Simulation summary

According to HSE06, Mg2TaMoO6 (space group R3) has a maximum absolute local magnetic moment on Mo (atomic-sphere integration) of 1.71 μB. At the HSE06 level, Na2Ni3O6 (space group P-1) shows a maximum absolute local magnetic moment on Ni (atomic-sphere integration) of 0.85 μB. At the HSE06 level, Ba3Cr2SbO9 (space group Ama2) shows a maximum absolute local magnetic moment on Cr (atomic-sphere integration) of 2.12 μB and a maximum absolute local magnetic moment on O (atomic-sphere integration) of 0.17 μB. According to HSE06, TlBiCo2Cl8 (space group R-3) has a maximum absolute local magnetic moment on Co (atomic-sphere integration) of 2.56 μB. According to HSE06, BiAlRhO6 (space group P-31c) has a maximum absolute local magnetic moment on Rh (atomic-sphere integration) of 0.57 μB. At the HSE06 level, Sr2IO5 (space group C2) shows a maximum absolute local magnetic moment on O (atomic-sphere integration) of 0.17 μB. According to HSE06, Na2Ni3Cl8 (space group R-3m) has a maximum absolute local magnetic moment on Ni (atomic-sphere integration) of 1.70 μB and a maximum absolute local magnetic moment on Cl (atomic-sphere integration) of 0.13 μB. At the HSE06 level, Na4PaHf3S8 (space group R-3m) shows a maximum absolute local magnetic moment on Pa (atomic-sphere integration) of 0.73 μB. At the HSE06 level, Na2NiZr(P2O7)2 (space group P1) shows a maximum absolute local magnetic moment on Ni (atomic-sphere integration) of 1.75 μB. According to HSE06, CuMgO2 (space group Cmme) has a maximum absolute local magnetic moment on Cu (atomic-sphere integration) of 0.71 μB and a maximum absolute local magnetic moment on O (atomic-sphere integration) of 0.12 μB. At the HSE06 level, CsFeCr2O8 (space group C2/m) shows a maximum absolute local magnetic moment on Fe (atomic-sphere integration) of 4.04 μB. According to HSE06, Zn2V4O9 (space group P-1) has a maximum absolute local magnetic moment on V (atomic-sphere integration) of 1.45 μB. According to HSE06, ordered Mg0.5Hg0.5F3 (space group R-3) has a maximum absolute local magnetic moment on Hg (atomic-sphere integration) of 0.63 μB and a maximum absolute local magnetic moment on F (atomic-sphere integration) of 0.23 μB. According to HSE06, FrTlNiF6 (space group Imma) has a maximum absolute local magnetic moment on Ni (atomic-sphere integration) of 1.74 μB. According to HSE06, SrMn4O8 (space group R-3m) has a maximum absolute local magnetic moment on Mn (atomic-sphere integration) of 4.10 μB. At the HSE06 level, BiCdIrO6 (space group P-31c) shows a maximum absolute local magnetic moment on Ir (atomic-sphere integration) of 0.97 μB. According to HSE06, TlBa2CuHgO5 (space group I4mm) has a maximum absolute local magnetic moment on Cu (atomic-sphere integration) of 0.81 μB and a maximum absolute local magnetic moment on O (atomic-sphere integration) of 0.33 μB. According to HSE06, NaF2 (space group Immm) has a maximum absolute local magnetic moment on F (atomic-sphere integration) of 0.46 μB. According to HSE06, LiCe3(PO4)4 (space group P1) has a maximum absolute local magnetic moment on Ce (atomic-sphere integration) of 0.59 μB. According to HSE06, Cs2NaYbBr6 (space group Fm-3m) has a maximum absolute local magnetic moment on Yb (atomic-sphere integration) of 0.98 μB. According to HSE06, MnOAt2 (space group C2/m) has a maximum absolute local magnetic moment on Mn (atomic-sphere integration) of 3.19 μB. At the HSE06 level, Fr2TaBr6 (space group Fm-3m) shows a maximum absolute local magnetic moment on Ta (atomic-sphere integration) of 0.62 μB. At the HSE06 level, MgCoF6 (space group R-3) shows a maximum absolute local magnetic moment on Co (atomic-sphere integration) of 0.91 μB. According to HSE06, Ag2AsO4 (space group Fddd) has a maximum absolute local magnetic moment on Ag (atomic-sphere integration) of 0.27 μB and a maximum absolute local magnetic moment on O (atomic-sphere integration) of 0.11 μB. At the HSE06 level, Mg2MnBr6 (space group P-31m) shows a maximum absolute local magnetic moment on Mn (atomic-sphere integration) of 4.56 μB. At the HSE06 level, KNiTiS3 (space group P21/m) shows a maximum absolute local magnetic moment on Ni (atomic-sphere integration) of 0.94 μB. At the HSE06 level, KCoO2 (space group P4/nmm) shows a maximum absolute local magnetic moment on Co (atomic-sphere integration) of 2.76 μB and a maximum absolute local magnetic moment on O (atomic-sphere integration) of 0.42 μB. At the HSE06 level, Cs2LiRuCl6 (space group P-3m1) shows a maximum absolute local magnetic moment on Ru (atomic-sphere integration) of 0.77 μB. At the HSE06 level, Ba2CoRuO6 (space group I4/mmm) shows a maximum absolute local magnetic moment on Co (atomic-sphere integration) of 3.06 μB, a maximum absolute local magnetic moment on Ru (atomic-sphere integration) of 1.55 μB and a maximum absolute local magnetic moment on O (atomic-sphere integration) of 0.22 μB. According to HSE06, Ac3MnGa2O9 (space group C2/m) has a maximum absolute local magnetic moment on Mn (atomic-sphere integration) of 3.30 μB. According to HSE06, CsTlCuCl4 (space group P2_1/m) has a maximum absolute local magnetic moment on Cu (atomic-sphere integration) of 0.67 μB. According to HSE06, FrUI6 (space group C2) has a maximum absolute local magnetic moment on U (atomic-sphere integration) of 1.39 μB.